Calculations on Co6FeMn in P4/mmm with PET-OMat-S (machine-learned potential) yield a shear modulus (Hill average) of 82.60 GPa, a Young's modulus (Hill average) of 190.9 GPa, an elastic constant C11 of 145.8 GPa, an elastic constant C12 of 62.05 GPa, an elastic constant C13 of 64.35 GPa and an elastic constant C33 of 159.4 GPa.
With MACE-MPA-0 (machine-learned potential), we obtain for N2VW in P3m1 a shear modulus (Hill average) of 20.06 GPa, a Young's modulus (Hill average) of 58.38 GPa, an elastic constant C11 of 276.1 GPa, an elastic constant C12 of 210.4 GPa, an elastic constant C13 of 197.6 GPa and an elastic constant C33 of 228.2 GPa.